r²SCAN+rVV10 gives a surface O atom (bonded to Ga and In, and to Ga of the adsorbate; 0.4 Å below the adsorbate-free surface's top heavy atom; one of 2 alike) beside the adsorbed product of the step O-H* + O-GaMe2* → (O)2GaMe* + CH4 (earlier: GaMe3 binds at O-H and loses Me as CH4) on am-InGaZnO4 with a surface OH concentration of 6.9 per nm² (coverage = 0.86/nm2) (remark: one small patch, and a learned potential made the glass; the surface is metastable, as it has a lower form; the product may have lower forms) an O–Ga bond length of 1.89 angstrom, an O–In bond length of 2.06 angstrom and a length of the O-Ga bond to the adsorbed species of 1.92 angstrom.